{"formula": "interstitial H in amorphous In-Sn oxide (In:Sn = 5:1)", "case": "155-atom sample no. 4", "xc": "HISS + transition-state theory with r2SCAN prefactors", "remark": "a learned potential made the glass; the activation energy is too high, to judge by measurements on In-Ga-Zn oxides", "log₁₀ Dq (cm² s⁻¹), q = +1, at 100 °C": -21.6, "log₁₀ Dq (cm² s⁻¹), q = +1, at 200 °C": -17.3, "log₁₀ Dq (cm² s⁻¹), q = +1, at 300 °C": -14.5, "log₁₀ Dq (cm² s⁻¹), q = +1, at 400 °C": -12.5}